Simulation summary

compound & system & method & remark & initial-state O 1s binding energy relative to the average for oxygen in the defect-free film [eV] & initial-state O 1s core-level shift (CLS) from the same atom's binding energy in the pristine structure [eV] \\
\hline
InGaZnO$_4$ quenched into the amorphous state at 3 K ps⁻¹ & O atom (bonded to 2 In and 1 Ga; 2.89 Å from the defect) at an O vacancy holding two H (charge +2; as one H on metal and a hydroxyl; the missing O was bonded to 2 In and 1 Zn; nearest metals In at 2.1 Å, Zn at 2.1 Å, In at 2.2 Å, Ga at 2.9 Å and Zn at 3.4 Å) & r2SCAN & not checked against measurements; a learned potential made the glass; without the cell's charged background, about 0.2 eV higher per unit of positive charge; with the core hole its sign may differ & -0.03 & 0.18 \\